Computed values

r2SCAN, against HSE06's band edges gives a gold interstitial (Au_i) in ordered Ga0.5Al1.5O3 [Pc, monoclinic] a donor ionization energy of 1.81 eV and a depth of the defect's deepest level from the nearer band edge of 2.35 eV.
r2SCAN, against HSE06's band edges gives a hydrogen interstitial (H_i) in Nd6PbGe2S14 [P3, trigonal] (remark: 4f levels left out) a donor ionization energy of 0.91 eV, an acceptor level position above Ev of 0.98 eV, a depth of the defect's deepest level from the nearer band edge of 0.91 eV and a formation energy of interstitial H⁺ with the Fermi level at the valence band maximum of 0.51 eV.
r2SCAN+rVV10, against HSE06's band edges predicts that interstitial H in Cu2Al2Te3Se [Pmn21] has a donor ionization energy of 1.29 eV, an acceptor level position above Ev of 0.26 eV, a depth of the defect's deepest level from the nearer band edge of 0.26 eV and a formation energy of interstitial H⁺ with the Fermi level at the valence band maximum of 1.48 eV.
r2SCAN+rVV10, against HSE06's band edges predicts that a hydrogen interstitial (H_i) in zinc blende BP [F-43m, cubic] has a donor ionization energy of 0.95 eV, a depth of the defect's deepest level from the nearer band edge of 0.95 eV and a formation energy of interstitial H⁺ with the Fermi level at the valence band maximum of 2.34 eV.
r2SCAN, against HSE06's band edges predicts that a hydrogen interstitial (H_i) in BaSi3O7 [P2_1, monoclinic] has a donor ionization energy of 2.09 eV, an acceptor level position above Ev of 4.63 eV, a depth of the defect's deepest level from the nearer band edge of 2.09 eV and a formation energy of H_i⁺ at the VBM relative to H2 gas of -2.71 eV.
r2SCAN+rVV10, against HSE06's band edges predicts that a hydrogen interstitial (H_i) in MgCu2SiTe4 [I-4, tetragonal] has a donor ionization energy of 0.91 eV, an acceptor level position above Ev of 0.46 eV, a depth of the defect's deepest level from the nearer band edge of 0.46 eV and a formation energy of interstitial H⁺ with the Fermi level at the valence band maximum of 1.29 eV.
r2SCAN+rVV10, against HSE06's band edges gives a hydrogen interstitial (H_i) in BeCu2SiTe4 [I-4, tetragonal] a donor ionization energy of 1.00 eV, an acceptor level position above Ev of 0.35 eV, a depth of the defect's deepest level from the nearer band edge of 0.35 eV and a formation energy of interstitial H⁺ with the Fermi level at the valence band maximum of 1.57 eV.
r2SCAN, against HSE06's band edges gives a silicon atom occupying a phosphorus lattice site (Si_P) in CaSrPI [R3m, rhombohedral] a donor ionization energy of 1.51 eV, an EA − EV for Si of 1.43 eV and a depth of the defect's deepest level from the nearer band edge of 0.94 eV.
r2SCAN, against HSE06's band edges gives interstitial Ag in calcium-ferrite-type CaGa2O4 [Pnma] a donor ionization energy of 0.50 eV, a depth of the defect's deepest level from the nearer band edge of 1.47 eV and an acceptor level position above Ev of 4.58 eV.
r2SCAN, against HSE06's band edges gives a hydrogen interstitial (H_i) in Cu2Si2As2SeS [Pm, monoclinic] a donor ionization energy of 0.76 eV, an acceptor level position above Ev of 0.31 eV, a depth of the defect's deepest level from the nearer band edge of 0.31 eV and a formation energy of H_i⁺ at the VBM relative to H2 gas of 1.50 eV.
r2SCAN+rVV10, against HSE06's band edges predicts that a hydrogen interstitial (H_i) in W3SeS5 [Cc, monoclinic] has a donor ionization energy of 0.41 eV, an acceptor level position above Ev of 1.14 eV, a depth of the defect's deepest level from the nearer band edge of 0.41 eV and a formation energy of interstitial H⁺ with the Fermi level at the valence band maximum of 1.39 eV.
r2SCAN+rVV10, against HSE06's band edges predicts that interstitial H in TmCu3I3Br3 [P-31m] (remark: 4f levels left out) has a donor ionization energy of 2.19 eV, an acceptor level position above Ev of 0.70 eV and a depth of the defect's deepest level from the nearer band edge of 0.70 eV.
r2SCAN, against HSE06's band edges gives a copper interstitial (Cu_i) in Tm2SiO5 [P-1, triclinic] (remark: 4f levels left out) a donor ionization energy of 1.49 eV, an acceptor level position above Ev of 4.90 eV and a depth of the defect's deepest level from the nearer band edge of 1.82 eV.
r2SCAN+rVV10, against HSE06's band edges predicts that a chlorine interstitial (Cl_i) in Al2BeO4 [Fd-3m, cubic] has a donor ionization energy of 3.72 eV, an acceptor level position above Ev of 5.56 eV and a depth of the defect's deepest level from the nearer band edge of 3.72 eV.
r2SCAN+rVV10, against HSE06's band edges gives a hydrogen interstitial (H_i) in GeS2 [P4_2/nmc, tetragonal] a donor ionization energy of 0.63 eV, a depth of the defect's deepest level from the nearer band edge of 0.63 eV and a formation energy of interstitial H⁺ with the Fermi level at the valence band maximum of -0.02 eV.
r2SCAN+rVV10, against HSE06's band edges predicts that a phosphorus atom occupying a sulfur lattice site (P_S) in Zn3Rb2S4 [Ibam, orthorhombic] has a donor ionization energy of 2.80 eV, a depth of the impurity acceptor level above the top of the valence band of 1.54 eV and a depth of the defect's deepest level from the nearer band edge of 1.54 eV.